DFT results

Within r2SCAN, PdCoGe₂Si₂ (R3̄m) is found to have a mass per unit volume of 6.695 g/cm³, an average nearest-neighbor distance of 2.397 Å, a lattice constant a of 3.977 Å, a lattice parameter c of 19.93 Å and an average distance from the Co site to its 8 nearest neighbors of 2.403 Å. Within HSE06, In2Ga2B4AsP7 (P1) (P1 order with 25% unlike pairs) is found to have a mass per unit volume of 4.337 g/cm³, an average nearest-neighbor distance of 2.112 Å, a lattice constant a of 6.210 Å, a unit-cell edge length b of 7.105 Å and a lattice parameter c of 7.366 Å. Within r2SCAN, Ni₄Al₃ (I4/mmm) is found to have a mass per unit volume of 6.319 g/cm³, an average nearest-neighbor distance of 2.411 Å, a lattice constant a of 2.961 Å, a lattice parameter c of 18.93 Å and an average first-shell bond length around the Al site of 2.647 Å. Within r2SCAN, HgCd₂Se₃ (P3m1) is found to have a mass per unit volume of 6.285 g/cm³, an average nearest-neighbor distance of 2.662 Å, a lattice constant a of 4.356 Å, a lattice parameter c of 10.65 Å and an average distance from the Se site to its 4 nearest neighbors of 2.666 Å.